Calculated properties

When a three-step thermal ALD process for TiSi2 with a TiI4 dose, a SiHCl3 dose and a H2 dose, in that order, on Si/Ti-terminated C54-TiSi2(131) (cell axes a < b < c) (doses: 10 Pa for 2 s then 100 Pa for 10 s then 100 Pa for 10 s, with 5 s purges) is calculated with a mean-field microkinetic model on r²SCAN+rVV10//rev-vdW-DF2 (worse than guessing on published processes) (remark: this model missed its lab check; some by-products' volatility is assumed; self-limited growth), the net number of Si atoms deposited per unit area per cycle at 400 °C is 0.90 atoms/nm² and the net number of Ti atoms deposited per unit area per cycle at 400 °C is 0.54 atoms/nm².
We ran PBEsol on HSE06 geometries on a Lu substitutional on Hf in monoclinic HfO2 (P21/c) (charge +1, spin 1, about C1 symmetry, nucleus: Lu with 7 O at 2.15 to 2.35 Å, part of the defect, 2.35 Å from the atom with the most spin) (remark: a lower, rearranged state exists) and found that its ∫(ρ↑ − ρ↓) dV over the atom's Voronoi cell is 0.032 electrons.
When an O–H defect pair (O_{N}–H_{i}) in AlN (overall spin moment 0 μB when the defect charge is +2, 1 μB when it is +1, metastable arrangement when it is +2) is calculated with DFT-r2SCAN (remark: one charge is never the lowest (negative U); the pair isn't bound at some charges; from an extrapolated curve; such values missed their lab check), the E(q = +1, Req of q = +2) − E(q = +1, Req of q = +1) is 2.77 eV.
We ran r²SCAN ΔSCF on r²SCAN+rVV10 geometries on a surface O atom (bonded to 2 Ti, and to C of the adsorbate; 0.2 Å above the adsorbate-free surface's top heavy atom) beside intact adsorbed hexafluoroacetylacetone (enol) on bare anatase TiO2(101) (coverage 0.86 per nm²) (remark: its lab check passed, but had no case like this; at best metastable, as a reacted form is lower) and found that its EB(O 1s) (adsorbate-free surface E_vac = 0, calibrated to one experimental line) is 536.96 eV, its oxygen 1s core-electron binding energy shift (ΔCEBE) from the same level in the substrate is 1.37 eV, its initial-state term of ΔEB(O 1s) relative to the substrate line is 0.56 eV and its ΔBE_final(O 1s) vs. substrate peak is 0.81 eV.